According to GGA-PBEsol, Li2AuSb (#216) (-0.75% uniaxial strain along [110]) has a density ρ of 8.031 g cm⁻³, an average nearest-neighbour interatomic distance of 2.812 Å, a min. Au–1NN distance of 2.811 Å, a distance from gold to the furthest atom in its first coordination sphere of 2.821 Å and an average strain perpendicular to the loading direction of 0.281 %.
At the HSE06+D3 level, NbSCl2 (C2) shows a density ρ of 3.411 g cm⁻³, an average nearest-neighbour interatomic distance of 2.304 Å, a lattice parameter a of 12.03 Å, a unit cell dimension b of 4.958 Å, a unit-cell edge length c of 6.684 Å and an angle β between the conventional lattice vectors a and c of 106.8 °.
At the r²SCAN level, Hg7Al (#225) shows a density ρ of 11.98 g cm⁻³, an average nearest-neighbour interatomic distance of 3.273 Å, a lattice parameter a of 9.259 Å and a ⟨d⟩ from the Hg site to its 12 NNs of 3.273 Å.
According to r²SCAN, La2NiGaO6 (#12) (spins alternating (110) planes) has a density ρ of 7.160 g cm⁻³ and an average nearest-neighbour interatomic distance of 2.004 Å.